tetragonal W2MoGa2 (P4/mbm, no. 127)
functional: PET-OMAD-S (machine-learned potential)
formation energy per atom: 0.2 eV per atom

hexagonal SrAuBi (P-6m2, no. 187)
functional: WC
formation energy per atom: -0.7 eV per atom

cubic BaRhSi (P2_13, no. 198), biaxially strained by -3% in the (110) plane
functional: r2SCAN
volume per atom: 24 Å3/atom

orthorhombic GeSiCSn (I2_12_12_1, no. 24), -1% [010] uniaxial strain
functional: r2SCAN
theoretical E_gap: 0.6 eV

tetragonal Sc4CoAg3 (P4/mmm, no. 123)
functional: r2SCAN
density of states within about 0.2 eV of the Fermi energy: 0.670 states/eV per atom
spin polarization near EF: 4.58 %
maximum site-projected spin moment: 1.436 μB

tetragonal Ta3Fe2Cu (P4/mmm, no. 123)
functional: LDA
net magnetic moment μ: 0.3 μ_B/atom

monoclinic CuAsSe (P2_1/m, no. 11)
functional: HSE06
remark: doubtful: it includes the strain energy of another functional's geometry
formation energy per atom: 0.1 eV per atom

cubic WCo3 (Pm-3n, no. 223)
functional: LDA
density of states within about 0.2 eV of the Fermi energy: 1.240 states/eV per atom
spin polarization near EF: -73.31 %
maximum site-projected spin moment: 0.901 μB

RuI3 (P63/mcm)
functional: LDA
density of states within about 0.2 eV of the Fermi energy: 0.960 states/eV per atom

cubic Ni2AuSn (F-43m, no. 216), in the Ni2CuSn lattice
functional: r2SCAN
net magnetic moment μ: 0.0 μ_B/atom

tetragonal Hf2Ti2IrCu (P4/mmm, no. 123), biaxially strained by -3.6% in the (001) plane
functional: r2SCAN
lattice constant a: 2.981 angstrom
cell length c: 11.08 angstrom
crystallographic density Dx: 11.95 g/cm3
mean distance to the closest neighbouring atom: 2.746 angstrom
distance from iridium to the closest atom in its first coordination shell: 2.675 angstrom
distance from Ir to its farthest first-shell neighbor: 2.675 angstrom

CdCoAl4O8 (F-43m)
functional: LDA
net magnetic moment μ: 0.2 μ_B/atom

tetragonal Ni3Mg (I4/mmm, no. 139)
functional: PBEsol
formation energy per atom: 0.0 eV per atom

monoclinic WNbSSe3 (C2/m, no. 12)
functional: r2SCAN+D3(BJ)
mean Nb-site bond distance (CN = 6): 2.555 angstrom

Ba3La3LuO9 (R3)
functional: r2SCAN
formation energy per atom: -3.4 eV per atom

tetragonal LaMnTiSn2 (I-4m2, no. 119)
functional: PBEsol
remark: doubtful
formation energy per atom: -0.4 eV per atom

tetragonal Na2GaBO4 (I-4, no. 82)
functional: RPA@r2SCAN
remark: doubtful: it includes the strain energy of another functional's geometry
formation energy per atom: -2.3 eV per atom

tetragonal Ti4MnCu3 (P4/mmm, no. 123)
functional: PBEsol
density of states within about 0.2 eV of the Fermi energy: 1.014 states/eV per atom
spin polarization near EF: 4.43 %
maximum site-projected spin moment: 0.432 μB

monoclinic CrGaSe3 (P2_1/m, no. 11), (010)-layered antiferromagnetic order
functional: LDA
theoretical smallest valence-to-conduction band gap at the same k-point: 0.786 eV

hexagonal cadmium sulfide, -0.5% [1-100] uniaxial strain
functional: mBEEF
mh* (harmonic average over directions): 0.477 m₀
energy relative to the unstrained structure: 0.115 meV per atom
longitudinal stress in uniaxial tension (+) or compression (−): -0.234 GPa
measured: unstrained CdS (P63mc): hole mass = 0.8 m_e (density-of-states)

tetragonal Ni3Ag2Cu2 (I4mm, no. 107)
functional: SevenNet-l3i5 (machine-learned potential)
formation energy per atom: 0.1 eV per atom

Au3In2 (Fddd)
functional: PET-MAD-S 1.6 (machine-learned potential)
remark: without LO-TO splitting
top zone-centre optical mode: 160 1/cm

Hf2S3Te (C2/m), -2% uniaxial strain along [010]
functional: r2SCAN+D3(BJ)
density of states within about 0.4 eV of the Fermi energy: 0.133 states/eV per atom
energy relative to the unstrained structure: 3.953 meV per atom
longitudinal stress in uniaxial tension (+) or compression (−): -2.338 GPa

monoclinic C6H4INO (P2_1, no. 4)
functional: rVV10
formation energy per atom: 0.0 eV per atom